DFT results

Crystal; Symmetry; Functional; CBM energy minus n-type Fermi-level pinning energy [eV]
Ba2TaN3; C2/c, monoclinic; the study of doping limits (r2SCAN, against HSE06's band edges); -0.39